Q: What does HSE06 give for Cu on the Si site (CuSi) in 4H-carborundum (4H polytype, charge +1, spin 1, on the hexagonal site of Si, about C1 symmetry, nucleus: C with 4 Si at 1.88 to 1.89 Å, 2.98 Å from the atom with the most spin)?
A: The ¹³C Fermi contact term a is 5.61 MHz, the dipolar part of the ¹³C hyperfine interaction, (A∥ − A_iso)/2 is 2.35 MHz, the spin-up minus spin-down electron count in the atom's Voronoi cell is 0.041 electrons, the s contribution to the site's PAW-sphere spin magnetisation is 0.002 electrons and the local p-channel spin population (PAW-sphere projection) is 0.024 electrons.

Task: estimate the r²SCAN on HSE06 geometries result for Al on C's site in C (Fd-3m) (charge +1, spin 1, about C3v symmetry, nucleus: C with 3 C at 1.51 Å and 1 Al at 1.76 Å, 2.93 Å from the atom with the most spin) (remark: probably depends on the cell's size; in a test radical the isotropic part was over 25% off the all-electron value).
Answer: ¹³C Fermi contact term a -1.64 MHz and dipolar part of the ¹³C hyperfine interaction, (A∥ − A_iso)/2 -0.37 MHz